First-principles data

r2SCAN+rVV10 with HSE06 band edges gives a Fe(100)/Cu2CdGeTe4(001) stack (remark: this method failed a lab check: a barrier's change between two metals on one substrate) a Schottky barrier to the conduction band of 0.11 eV and a Schottky barrier to the valence band of 0.42 eV.
r2SCAN+rVV10 predicts that HfRu(110)/CdTe(110) (remark: this method failed a lab check: work of separation) has a work of separation of 1.83 J m-2.
r2SCAN+rVV10 with HSE06 band edges predicts that MgSiAs2(100) on top of MnPS3(001) has a VBO (MgSiAs2 relative to MnPS3) of 1.79 eV and a CBO (MgSiAs2 relative to MnPS3) of 0.56 eV.
dielectric-dependent PBE0 gives 4H-SiC with a Ti0.6Si0.4O1.71N0.19 overlayer (remark: a learned potential made the glass) a theoretical Eg,ins of 5.242 eV.
HSE06 + spin-orbit coupling gives the In0.3125Al0.6875As0.875P0.125/Mg0.8125Zn0.1875Se heterojunction grown on MgS0.5Se0.5(110) a VBO (In0.3125Al0.6875As0.875P0.125 relative to Mg0.8125Zn0.1875Se) of 1.379 eV, a theoretical energy gap of In0.3125Al0.6875As0.875P0.125 of 1.951 eV and a theoretical energy gap of Mg0.8125Zn0.1875Se of 3.233 eV.
r2SCAN+rVV10 gives C2/c Y2SiO5(11-1) on Fm-3m Rh(111) (remark: an idealized interface; this method failed its lab check) an ion-clamped inverse interfacial capacitance Ci⁻¹ of 0.7 m²/F and an EOT adder in the frozen-ion approximation of 0.2 Å.
r2SCAN with HSE06 band edges predicts that the interface between ZrRh3 and AlN(000-1) (remark: this method failed its lab check) has a Schottky barrier to the conduction band of 2.38 eV and a Schottky barrier to the valence band of 3.23 eV.
r2SCAN+rVV10 gives Pnma PtSi(100) on P-62m TaN(10-11) a work of separation of 2.60 J m-2, a minimum distance across the interface d_min of 1.73 Å and an interfacial contact potential of 0.98 eV.